## •Si≡O3 defect near the SiO2/Si(001) interface, 3.1 Å into the amorphous SiO2 from interface 1, total charge 0, reaction: Si• + HCl → Si-Cl + H
HISS results
remark: one path at one site in one model; not checked against measurements
energy of the reaction-path starting point relative to the neutral dangling bond and HCl at infinite separation: -0.08 eV
energy of the transition state with respect to the neutral dangling bond plus free HCl: 0.51 eV
EFS relative to neutral DB + HCl(g): -0.50 eV
ΔE_rxn (separated reactants → separated products): -0.54 eV

## a Si dangling bond (backed by two Si and one Ge) near the interface of SiO2 on Si0.5Ge0.5(001) strained to Si, 0.8 Å into the Si0.5Ge0.5 from interface 2, total charge 0, reaction: Si• + HCl → Si-Cl + H
r²SCAN+rVV10 results
remark: one path at one site in one model; the released atom ends up bonded, not free; not checked against measurements
energy of the reaction-path starting point relative to the neutral dangling bond and HCl at infinite separation: 0.87 eV
EFS relative to neutral DB + HCl(g): -0.11 eV

## Ge_2O≡Ge dangling bond near the Ge(001)/Al2O3 interface, 0.9 Å into the Ge from interface 1, the upper (001) face of Ge against Al2O3, total charge 0, reaction: Ge• + HCl → Ge-Cl + H
r²SCAN+rVV10 results
remark: one path at one site in one model; the released atom ends up bonded, not free; not checked against measurements
energy of the reaction-path starting point relative to the neutral dangling bond and HCl at infinite separation: 0.10 eV
energy of the transition state with respect to the neutral dangling bond plus free HCl: 0.35 eV